Computed values

Compound  Symmetry  Case  Theory  Largest ratio of power factor to scattering time at 300 K [×10¹⁰ W/(m K² s)]  Largest ratio of power factor to scattering time at 600 K [×10¹⁰ W/(m K² s)]  Largest ratio of power factor to scattering time at 900 K [×10¹⁰ W/(m K² s)]
AuSr2Sb  Fm-3m  hole carriers  HSE06 + spin-orbit coupling  22  66  120
Ag3In(PO4)2  C2/m  electrons  HSE06 + spin-orbit coupling  2.7  7.7  14
In2MgS4  Fd-3m  hole carriers  r2SCAN + spin-orbit coupling  43  58  64
KPO3NH3  P21/c  conduction-band electrons  r2SCAN + spin-orbit coupling  3.1  8.7  16